DFT results

step from cyclo[CCH2CH2CHCHCH2CH2CH]* and O* (initial state) to cyclo[CCCH2CH2CHCHCH2CH2]* and OH* (final state) on the Ir(100) facet | harmonic transition-state theory on rev-vdW-DF2 (remark: this method missed its lab check on barriers) | log10 of the forward rate constant in s⁻¹ (200 °C, per site at unit coverages) 10.1 | log10 of the forward rate constant in s⁻¹ (300 °C, per site at unit coverages) 10.7 | log10 of the forward rate constant in s⁻¹ (400 °C, per site at unit coverages) 11.0 | log10 of the backward rate constant in s⁻¹ (300 °C, per site at unit coverages) 3.7
GaN (gallium(III) nitride), Sc_Ga–B_Ga, charge state +1, Cs symmetry | RPBE at r2SCAN's lattice | mean distance from B to 3 N neighbours (for the defect's B) 1.515 Å
F/AlN(0001) at θ = 0.75 F per surface Al, surface Al atom (bonded to 3 N; 1.9 Å below the adsorbate-free surface's top heavy atom) beside intact adsorbed ZnEt2, areal coverage of 1.00 per square nanometer | PBEsol ΔSCF on r2SCAN+rVV10 geometries (remark: its lab check passed, but had no case like this; the slab has an unscreened polarization field; the slab's own field lowers the top's lines by roughly 0.55 eV against the substrate's; at best metastable, as a reacted form is lower; a bond of the surface opens) | core-level Al 2p3/2 binding-energy shift (relative to the substrate's own line) 0.66 eV
In-Ga-O in the amorphous phase (In:Ga at. ratio 3:1), O atom (bonded to 2 In and 1 Ga; 2.56 Å from the defect) at an O vacancy (charge +2; the missing O was bonded to 3 In and 1 Ga; nearest metals Ga at 2.0 Å, In at 2.3 Å, In at 2.7 Å, In at 2.8 Å and In at 3.1 Å) | HSE06 on r2SCAN geometries (remark: such values missed their lab check; a learned potential made the glass) | quadrupole coupling C_Q of ¹⁷O 6.29 MHz
tetragonal HfSiO4 (hafnium orthosilicate) [I41/amd], F_O, M_tot = 0 μ_B at q = +1, M_tot = 1 μ_B at q = 0 | HSE06 (remark: one charge is never the lowest (negative U)) | transition level above valence band (+1/0) 6.23 eV | transition level below conduction band (+1/0) 1.01 eV
amorphous In-Ga-Zn-O (In:Ga:Zn = 1:2:1), random O atom, in the absence of defects | LAK with a full core hole on r2SCAN geometries (remark: such values missed their lab check; a learned potential made the glass) | onset of the O K-edge absorption (where the cross-section reaches 0.25 Mb, with 1 eV broadening, calibrated to ZnO's measured peak, mean over 64 sites) 532.21 eV | onset of the O K-edge absorption (where the cross-section reaches 0.25 Mb, with 1 eV broadening, calibrated to ZnO's measured peak, lowest of 64 sites) 531.00 eV | onset of the O K-edge absorption (where the cross-section reaches 0.25 Mb, with 1 eV broadening, calibrated to ZnO's measured peak, highest of 64 sites) 533.10 eV | scatter (1σ) of the onset of the O K-edge absorption (over 64 sites) 0.47 eV | onset of the O K-edge absorption (where the cross-section reaches 0.25 Mb, with 1 eV broadening, calibrated to ZnO's measured peak, mean over the 6 sites where it's bonded to 2 Ga and 1 Zn) 532.56 eV | onset of the O K-edge absorption (where the cross-section reaches 0.25 Mb, with 1 eV broadening, calibrated to ZnO's measured peak, mean over the 3 sites where it's bonded to 3 Ga) 532.79 eV
homogeneous gas reaction in which VCl4 and Al(C2H5)3 swap ligands to yield V(C2H5)Cl3 and Al(C2H5)2Cl | ωB97M-V//ωB97X-D3(BJ) (remark: not checked against measurements) | reaction enthalpy at 298 K -79.3 kJ/mol | Gibbs energy of reaction at 100 °C and 1 bar -85.2 kJ/mol | Gibbs energy of reaction at 200 °C and 1 bar -87.4 kJ/mol | Gibbs energy of reaction at 300 °C and 1 bar -89.8 kJ/mol | Gibbs energy of reaction at 400 °C and 1 bar -92.2 kJ/mol
Ga-Zn-O in the amorphous phase (Ga:Zn at. ratio 1:2), Ga atom (neighbours O at 1.82, 1.85 and 1.89 Å; H at 1.60 Å; nearest metal Zn at 3.01 Å; 1.6 Å from the defect) at an O vacancy holding one H (charge 0; as H on metal; the missing O was bonded to 3 Ga; nearest metals Ga at 1.7 Å, Ga at 1.9 Å, Ga at 2.3 Å, Zn at 3.4 Å and Zn at 3.7 Å) | LAK on r2SCAN geometries (remark: a learned potential made the glass; it may ionize in a larger cell; this form is never the stable one in HSE06) | net s spin on the atom (in its PAW sphere) 0.003 electrons | net p spin on the atom (in its PAW sphere) 0.012 electrons | net d spin on the atom (in its PAW sphere) 0.004 electrons
gas-phase abstraction by NH2 from Ir(EtCp)(CO)2, giving Ir(cyclo[C(CH2CH2)CHCHCHCH])(CO)2 and NH3 | transition-state theory with Eckart tunneling on PBE0-D3(BJ)//ωB97X-D3(BJ) (remark: not checked against measurements) | log10 of the rate constant in cm³ molecule⁻¹ s⁻¹ (100 °C, high-pressure limit) -15.4 | log10 of the rate constant in cm³ molecule⁻¹ s⁻¹ (200 °C, high-pressure limit) -15.1 | log10 of the rate constant in cm³ molecule⁻¹ s⁻¹ (300 °C, high-pressure limit) -14.9 | log10 of the rate constant in cm³ molecule⁻¹ s⁻¹ (400 °C, high-pressure limit) -14.6
In-Zn-O in the amorphous phase (In:Zn at. ratio 5:1), O atom (of a hydroxyl; neighbours In at 2.26 Å (which has 5 O), In at 2.26 Å (6 O), In at 2.30 Å (5 O); H at 1.020 Å; 1.02 Å from the defect) at interstitial H (charge +1; as a hydroxyl; nearest metals In at 2.6 Å, In at 2.6 Å, In at 2.6 Å, In at 2.8 Å and Zn at 2.8 Å), broadening width 1 eV, energies corrected to reproduce the experimental peak in ZnO | r2SCAN with half a core hole (remark: not checked against measurements; a learned potential made the glass; includes a lasting rearrangement of the glass) | peak cross-section of the O K-edge absorption (1st of 3 peaks) 0.72 Mb | peak cross-section of the O K-edge absorption (2nd of 3 peaks) 0.80 Mb | peak cross-section of the O K-edge absorption (3rd of 3 peaks) 1.27 Mb
otherwise bare GaAs(110), reaction PH3(g) + Cl* → PH2* + HCl(g) (exchange with a surface group; the molecule's H atom bonds to the surface group's Cl atom, and the rest of the molecule stays on the surface) at a surface Ga atom, H adsorbed on a neighbouring As atom, 1.35 nm² slab cell | r2SCAN+rVV10 | Bader charge of the reacting Ga atom at the transition state 0.78 e | Bader charge of the reacting Cl atom at the transition state -0.47 e | Bader charge of the reacting P atom at the transition state 0.73 e | Bader charge of the reacting H atom at the transition state 0.32 e
amorphous In-Ga-Zn-O (In:Ga:Zn = 5:1:3), Zn atom (bonded to 4 O; 3.37 Å from the defect) at interstitial H (charge -1; as H on metal; nearest metals In at 1.8 Å, In at 1.9 Å, Zn at 2.7 Å, Zn at 3.4 Å and In at 3.4 Å) | LAK on r2SCAN geometries (remark: such values missed their lab check; a learned potential made the glass; usually not the lowest form at this charge; includes a lasting rearrangement of the glass) | quadrupole coupling C_Q of ⁶⁷Zn -22.4 MHz
gas-to-solid reaction forming one ScSi(s) from ScBr3(g) and 5/6 Si3H8(g), with 3/2 SiBr2(g) and 10/3 H2(g) as by-products | RPBE//rev-vdW-DF2 (remark: this method missed its lab check, putting depositions too far uphill) | electronic reaction energy 2.47 eV | reaction free energy with each gas at 1 bar (200 °C) 0.83 eV | reaction free energy with each gas at 1 bar (300 °C) 0.53 eV | reaction free energy with each gas at 1 bar (400 °C) 0.22 eV
ZnSe (zinc(II) selenide), N_Se, charge state -1 | PBEsol (partly with r2SCAN force constants) + T-matrix (remark: not checked against measurements; the defect's scattering is probably a little low; a charged defect's resonance can depend on the cell's size) | lowest resonant phonon-scattering frequency (sharp or broad, from the scattering phase shifts) 2.8 THz
hydroxylated α-cristobalite SiO2(101) (single silanols, 4.9 OH/nm²), band of the bend of OH bonded to Si (one mode per cell) at the reacting site after the step O-HfCl(OH)2* + H2O → O-Hf(OH)3* + HCl (earlier: HfCl4 binds at O-H and loses Cl as HCl, then H2O replaces the grafted group's Cl with OH, releasing HCl (twice)), 1.6 nm² per periodic cell | PBEsol (remark: not checked against measurements; the product may have lower forms; rough, from few k-points) | infrared intensity (per cell, summed over both in-plane directions) 42 km/mol
F-43m phase of BAs with Zn-for-B substitution at 6.25% of the B positions (doping level 2.3×10²¹ cm⁻³), neutral dopants in a periodic supercell, undoped r2SCAN lattice parameters, without SOC | TASK on r2SCAN geometries (remark: not checked against measurements; the Fermi level is uncertain) | Fermi level below the valence band edge 0.589 eV | Fermi level below the conduction band edge 1.941 eV